Calculated properties

When ZrGa8C7 (R-3m, no. 166) is calculated with HSE06 hybrid DFT, the computed min. direct gap is 1.48 eV, the computed electronic band gap Eg with SOC included is 0.39 eV, the density is 6.17 g/cm^3 and the energy relative to competing phases is 430 meV atom⁻¹.